Computed values

| compound | space group | system | functional | remark | result |
|---|---|---|---|---|---|
| In₂Al₅As₇ | I4̄m2 | - | r2SCAN meta-GGA | - | lowest zone-center optical phonon frequency (negative if imaginary) 45.37 cm-1; mean phonon thermal conductivity κph at a temperature of 300 K 22.01 W/(m K); 300 K lattice thermal conductivity (LTC) transverse to the c axis 27.77 W/(m K); average lattice thermal conductivity of the isotopically pure crystal at 300 K 22.04 W/(m K) |
| ordered Sc₀.₅In₀.₅N | I4₁/amd | - | PET-MAD-S 1.6+D3(BJ) (machine-learned potential) | - | lowest zone-center optical phonon frequency (negative if imaginary) 152.2 cm-1 |
| KCuS | Cmcm | - | r2SCAN meta-GGA | - | lowest zone-center optical phonon frequency (negative if imaginary) 64.40 cm-1; mean phonon thermal conductivity κph at a temperature of 300 K 4.566 W/(m K); average lattice thermal conductivity of the isotopically pure crystal at 300 K 4.674 W/(m K) |
| NaAlSe₂ | C2/c | +1.6% (001) biaxial strain | PET-OMat-S+D3(BJ) (machine-learned potential) | doubtful: it relaxed to a cell whose proportions differ from the given one's by over 8% | lowest zone-center optical phonon frequency (negative if imaginary) 76.00 cm-1 |
| Cu3Ti-type Cu₃Sn | - | +1.6% (001) biaxial strain | DFT (PBEsol) | - | lowest zone-center optical phonon frequency (negative if imaginary) 93.58 cm-1 |
| VRu2Zn | P4/mmm | -1% uniaxial strain along [110] | r2SCAN meta-GGA | - | lowest zone-center optical phonon frequency (negative if imaginary) 77.54 cm-1 |
| Ta₂AuAl | I4/mmm | - | DFT-LDA | - | lowest zone-center optical phonon frequency (negative if imaginary) 103.4 cm-1 |
| MgLa₂YN | P4/mmm | using the MgLa₂InN cell parameters | DFT (PBEsol) | - | lowest zone-center optical phonon frequency (negative if imaginary) 74.25 cm-1 |
| Sr2ScSbO6 | C2/m | - | MACE-MPA-0 (machine-learned potential) | - | lowest zone-center optical phonon frequency (negative if imaginary) 63.51 cm-1 |
| CuPb₂As₃ | Cc | +1.5% (010) biaxial strain | DFT (PBEsol) | - | lowest zone-center optical phonon frequency (negative if imaginary) 34.34 cm-1 |
| Br₂ICl | C2/m | -3% (001) biaxial strain | rVV10 | doubtful: it relaxed to a cell whose proportions differ from the given one's by over 8% | lowest zone-center optical phonon frequency (negative if imaginary) 35.02 cm-1 |
| Hg₃Zn₃Se₄Te₂ | Cm | at a pressure of 0.5 GPa | PET-OMat-S+D3(BJ) (machine-learned potential) | - | lowest zone-center optical phonon frequency (negative if imaginary) 15.10 cm-1 |